First-principles data

crystal	space group	system	method	energy of defect formation with the Fermi level at the gap centre [eV]
In2Cu2Te3S	C2	Te-site vacancy (VTe), site 2a at 0 0.76 0, in the growth that favours it most	r²SCAN+rVV10 with HSE06 band edges	1.44